formula & space group & system & method & remark & initial-state Mo 3d binding-energy shift from the perfect crystal (mean over 2 atoms 4.1 Å from the defect's centre) [eV] \\
\hline
2H-MoS2 & P63/mmc & Se on S's site next to Ti on Mo's site, 2H polytype, at the measured lattice, charge -2 & r2SCAN & such values missed their lab check, which had only other elements & -0.94 \\